- MgCdSn$_{2}$Si$_{4}$O$_{12}$ in No. 5: DFT-r2SCAN mean distance from Cd to its 6 nearest neighbours 2.292 Å, mean distance from Mg to its 6 nearest neighbours 2.151 Å
- Mg6CdHgF16 in C2/m: DFT-r2SCAN mean distance from Cd to its 6 nearest neighbours 2.225 Å, mean distance from Hg to its 6 nearest neighbours 2.288 Å
- ZnCdV2O7 in C2: DFT-PBEsol mean distance from Cd to its 6 nearest neighbours 2.321 Å, mean distance from Zn to its 6 nearest neighbours 2.104 Å
- CdPb$_{3}$Sn$_{2}$S$_{6}$ in No. 6: DFT-PBE mean distance from Cd to its 6 nearest neighbours 2.840 Å